Computed values

formula, space group, case, functional, remark, work function Φ [eV]
BaMg2Ag2Ga2(10-11) surface, R-3m, 7.8 Å film, optB88-vdW, -, 4.03
ordered Ni2Ge0.5Si0.5(100) surface, Pmn21, 5.6 Å film, r2SCAN, -, 4.92
TiCo, Pnma, "(100) surface, 10.4 Å film", r²SCAN+rVV10, -, 3.46
BaRh2GeP(100) surface, I4mm, 6.0 Å film, r2SCAN, -, 3.38
Ti3Nb3GeSi2, -, "(10-10) film, about 12 Å thick (on the ordered crystal's own axes), with Sn for the outermost Si", HSE06, -, 4.41
Fe5PtPd4(110) surface, P4/mmm, 7.6 Å film, HISS, "doubtful: the k-mesh, or the interpolation on it, may be too coarse", 4.38
TiMo(001) surface, Pmmn, 8.9 Å film, r2SCAN, -, 4.59
Nb2IrCo3(10-10) surface, P63/mmc, 8.2 Å film, r²SCAN+rVV10, -, 4.33